freestanding (001)-oriented monoclinic ZrO2 (P21/c) thin film with a thickness of 6 cation layers, 2×1 cell, bare, doped with 2 Y for Zr and 1 O vacancy per 54 Å² cell, dopants in the second cation layer | r2SCAN+rVV10 (remark: not checked against measurements; includes a lasting rearrangement of the host) | dopant solution energy (bixbyite Y2O3 consumed, monoclinic ZrO2 formed) -0.054 eV per Y | change in E_vac(dopant side) − E_vac(far side) due to doping -0.57 eV
a free-standing (010) film of 6 cation layers cut from polar orthorhombic (Pca21) Hf0.5Zr0.5O2, polar axis c, Hf and Zr in alternate planes, 2×1 cell, bare, doped with 2 Y for Hf and 1 O vacancy per 53 Å² cell, dopants in the outermost cation layer | r2SCAN on r2SCAN+rVV10 geometries (remark: not checked against measurements) | dopant solution energy (bixbyite Y2O3 consumed, monoclinic HfO2 formed) -0.054 eV per Y | change in E_vac(dopant side) − E_vac(far side) due to doping -1.67 eV